With r2SCAN + spin-orbit coupling, we obtain for NaSr4B3N6 (Im-3m) a valence-band spin-orbit splitting Δ_SO of 0.028 eV, a spin splitting of the valence band of 0.00 meV, a valence-band spin-splitting strength α_v of 0.00 eV Å, a CB spin splitting of 0.00 meV and a SOC-induced spin-splitting parameter α (conduction band) of 0.00 eV Å.
Calculations on rhombohedral NiSiF6·6H2O (R-3) with r2SCAN+U+rVV10 yield a 2p orbital population per O atom (occupied states) of 5.1, a mean energy of the filled oxygen 2p states measured from the valence band edge of -3.94 eV, a 2p orbital population per F atom (occupied states) of 5.6 and a mean energy of the filled fluorine 2p states measured from the valence band edge of -3.80 eV.